{"formula": "tetragonal barium peroxide", "sg": "I4/mmm", "case": "+1% uniaxial strain along [100]", "xc": "WC", "average electron effective mass [m_e]": 0.55}
{"formula": "In2AlSb3", "sg": "Imm2", "xc": "LDA", "remark": "doubtful: the gap is so narrow that the bands may be crossed or inverted", "calculated minimum vertical band gap [eV]": 0.066}
{"formula": "Mo2Ru2CN3", "sg": "P3m1", "case": "at 4 GPa", "xc": "LDA", "D(E) averaged from about 0.2 eV below to about 0.2 eV above EF [states/eV per atom]": 0.828}
{"formula": "Mg2ZnO3", "sg": "P-6m2", "xc": "PBE", "direction-averaged hole mass mh (harmonic mean) [m_e]": 1.758}